Calculated properties

According to revPBE+D3(BJ), Au2Cu2In3Sn (P3m1) (remark: doubtful: it includes the strain energy of another functional's geometry) has a formation energy referenced to the P3̄m1 phases of AuCuSn₂ and AuCuIn₂ of -5.585 meV per atom.